Crystal  Symmetry  Method  Remark  E$_{form}$ [eV/atom]
Sr$_{3}$Mg$_{2}$As$_{4}$  C2/m, #12  PBEsol+D3(BJ)  doubtful: it includes the strain energy of another functional's geometry  -0.99
NbAu$_{4}$  I4/mmm, #139  r²SCAN+SOC  doubtful: it includes the strain energy of another functional's geometry  -0.12